Crystal; Theory; Valence band offset (Si₂CN₄ relative to CuInSe₂) [eV]; Conduction band offset (Si₂CN₄ relative to CuInSe₂) [eV]
orthorhombic Si₂CN₄(100) on tetragonal CuInSe₂(110); r2SCAN+rVV10 with HSE06 band edges; -1.40; 3.62